Ba2MgGa4Al3 [#115] by DFT (r2SCAN) => CIE L* 80, a* 0.00, color parameter b* -2, chroma in the CIE L*a*b* colour space 2
CaHf3Zr2N6 [#12] by DFT (r2SCAN) => wavelength of the dip in reflectivity 410 nm, reflectivity at the dip 15 %
ordered Ac2Se0.5S2.5 [#71] by r2SCAN+rVV10 shifted to the HSE06 gap => long-wavelength index of refraction 2.29, ion-clamped dielectric constant 5.25, n at 589 nm 2.41, zero-frequency electronic birefringence Δn(0) 0.032, birefringence at a wavelength of 589 nm 0.048, photon energy at which the direct absorption coefficient reaches 1 μm⁻¹ 2.81 eV
LaIr3Ge2 [P6/mmm] by DFT (r2SCAN) => reflectance at 450 nm 42 %, reflectance at 550 nm 58 %, reflectance at 633 nm 65 %, reflectance at 650 nm 67 %
MgNiCo2O6 [#2] by r2SCAN+U shifted to the HSE06 gap => long-wavelength index of refraction 2.51, ion-clamped dielectric constant 6.29, n at 589 nm 3.09, zero-frequency electronic birefringence Δn(0) 0.587, birefringence at a wavelength of 589 nm 1.417, photon energy at which the direct absorption coefficient reaches 1 μm⁻¹ 2.11 eV
KLiCu2Cl4 [I222] by r2SCAN+rVV10 => atomic volume 23 Å³/atom
C12H16CdN2O10 [#2] by r2SCAN+rVV10 => mh* (14° from b) 2.3 m_e, mh at 13° to [100] 11 m_e
Sc2ZnAl2 [#127] by DFT (r2SCAN) => heat of formation -0.4 eV/atom
Sr2CaBi2Cu2O8 [Ccc2] by r2SCAN+U+rVV10 => magnetic moment 0.0 μB/atom
V4CAs2N [#164] by DFT (r2SCAN) => atomic volume 12 Å³/atom
K2PtP2 [#63] by r2SCAN+rVV10 shifted to the HSE06 gap => long-wavelength index of refraction 2.92, ion-clamped dielectric constant 8.52, n at 589 nm 3.25, zero-frequency electronic birefringence Δn(0) 0.889, birefringence at a wavelength of 589 nm 0.892, photon energy at which the direct absorption coefficient reaches 1 μm⁻¹ 1.37 eV
Bi3AsSe3 [P21/m] by hybrid DFT (HSE06) => calculated Eg^dir 0.71 eV, calculated SOC-corrected band gap 0.00 eV
Ni(NH3)4(NO2)2 [#12] by r2SCAN+U+rVV10 => ⟨q_Bader⟩(Ni) 1.23 e, ⟨q_Bader⟩(O) -0.63 e, ⟨q_Bader⟩(N) -0.63 e, ⟨q_Bader⟩(H) 0.42 e
C21H14FIO2S [#2] by r2SCAN+rVV10 => I quadrupolar coupling constant CQ (absolute value) 1755 MHz, frequency of the uppermost I NQR line 526 MHz, electric field gradient Vzz at F 27.3 ×10²¹ V/m², quadrupole asymmetry parameter for fluorine 0.20
TcSeS [F-43m] by r2SCAN shifted to the HSE06 gap => long-wavelength index of refraction 4.08, ion-clamped dielectric constant 16.6, n at 589 nm 4.42, photon energy at which the direct absorption coefficient reaches 1 μm⁻¹ 0.97 eV, calculated excess of the optical onset over the energy gap 0.35 eV, photon energy at which the direct absorption coefficient reaches 10 μm⁻¹ 1.51 eV
Cs2ZnZr2F12·6H2O [#14] by hybrid DFT (HSE06) => calculated Eg^dir 7.68 eV, calculated SOC-corrected band gap 7.67 eV